{"formula": "PbHfN2", "sg": "Ima2", "xc": "DFT (PBEsol)", "theoretical density [g/cm³]": 9.705, "average nearest-neighbor distance [angstrom]": 2.108, "length of lattice vector a [angstrom]": 6.130, "lattice parameter b [angstrom]": 8.292, "lattice parameter c [angstrom]": 5.571, "average distance between Hf and its 4 nearest neighbours [angstrom]": 2.046}
{"formula": "HfSn3Se8", "sg": "R-3m", "xc": "r2SCAN meta-GGA", "theoretical density [g/cm³]": 5.969, "average nearest-neighbor distance [angstrom]": 2.702, "length of lattice vector a [angstrom]": 7.740, "lattice parameter c [angstrom]": 18.76, "average distance between Se and its 3 nearest neighbours [angstrom]": 2.716}
{"formula": "TiMoSSe2Te", "sg": "Pm", "case": "1 + 1 superlattice", "xc": "r2SCAN+D3(BJ)", "theoretical density [g/cm³]": 5.861, "average nearest-neighbor distance [angstrom]": 2.525, "length of lattice vector a [angstrom]": 5.910, "lattice parameter b [angstrom]": 3.369, "lattice parameter c [angstrom]": 13.13, "β (conventional cell) [deg]": 90.03}
{"formula": "Zr2GeSiO8", "sg": "Pm", "xc": "DFT (PBEsol)", "theoretical density [g/cm³]": 5.340, "average nearest-neighbor distance [angstrom]": 1.905, "length of lattice vector a [angstrom]": 4.544, "lattice parameter b [angstrom]": 3.042, "lattice parameter c [angstrom]": 9.249, "β (conventional cell) [deg]": 90.48}
{"formula": "Ni2SnBi", "sg": "P-3m1", "case": "2 + 2 superlattice", "xc": "r2SCAN meta-GGA", "theoretical density [g/cm³]": 10.25, "average nearest-neighbor distance [angstrom]": 2.586, "length of lattice vector a [angstrom]": 4.022, "lattice parameter c [angstrom]": 10.29, "average distance between Bi and its 6 nearest neighbours [angstrom]": 2.674, "average distance between Sn and its 6 nearest neighbours [angstrom]": 2.636}
{"formula": "Cs2Cd2Br3Cl3", "sg": "R-3m", "case": "1 + 1 superlattice", "xc": "r2SCAN meta-GGA", "theoretical density [g/cm³]": 4.401, "average nearest-neighbor distance [angstrom]": 2.915, "length of lattice vector a [angstrom]": 7.646, "lattice parameter c [angstrom]": 18.71, "average distance between Cl and its 2 nearest neighbours [angstrom]": 2.641, "average distance between Br and its 2 nearest neighbours [angstrom]": 2.766}
{"formula": "HfZrS2Te2", "sg": "Pm", "xc": "PBE+D3(BJ)", "theoretical density [g/cm³]": 6.235, "average nearest-neighbor distance [angstrom]": 2.646, "length of lattice vector a [angstrom]": 6.475, "lattice parameter b [angstrom]": 3.751, "lattice parameter c [angstrom]": 6.485, "β (conventional cell) [deg]": 95.06}
{"formula": "Al4PAs2Sb", "sg": "Amm2", "xc": "DFT (PBE)", "theoretical density [g/cm³]": 3.489, "average nearest-neighbor distance [angstrom]": 2.464, "length of lattice vector a [angstrom]": 4.102, "lattice parameter b [angstrom]": 8.214, "lattice parameter c [angstrom]": 11.60, "average distance between Al and its 4 nearest neighbours [angstrom]": 2.515}
{"formula": "SiGeC6", "sg": "P-4m2", "case": "1 + 1 superlattice", "xc": "DFT (PBE)", "theoretical density [g/cm³]": 4.275, "average nearest-neighbor distance [angstrom]": 1.711, "length of lattice vector a [angstrom]": 2.832, "lattice parameter c [angstrom]": 8.367, "average distance between Ge and its 4 nearest neighbours [angstrom]": 1.909, "average distance between Si and its 4 nearest neighbours [angstrom]": 1.840}
{"formula": "HfCrCN", "sg": "P3m1", "xc": "DFT (PBEsol)", "remark": "not the ground state", "theoretical density [g/cm³]": 10.07, "average nearest-neighbor distance [angstrom]": 2.137, "length of lattice vector a [angstrom]": 3.027, "lattice parameter c [angstrom]": 5.331, "average distance between Hf and its 6 nearest neighbours [angstrom]": 2.265}
{"formula": "ZrSnS2SeTe", "sg": "P3m1", "case": "1 + 1 superlattice", "xc": "PBE+D3(BJ)", "theoretical density [g/cm³]": 5.343, "average nearest-neighbor distance [angstrom]": 2.653, "length of lattice vector a [angstrom]": 3.765, "lattice parameter c [angstrom]": 12.17, "average distance between Sn and its 6 nearest neighbours [angstrom]": 2.661, "average distance between Zr and its 6 nearest neighbours [angstrom]": 2.727}
{"formula": "Cs2IBr", "sg": "Pmma", "case": "2 + 2 superlattice", "xc": "DFT (PBEsol)", "theoretical density [g/cm³]": 4.642, "average nearest-neighbor distance [angstrom]": 3.707, "length of lattice vector a [angstrom]": 6.247, "lattice parameter b [angstrom]": 4.388, "lattice parameter c [angstrom]": 12.34, "average distance between I and its 8 nearest neighbours [angstrom]": 3.854}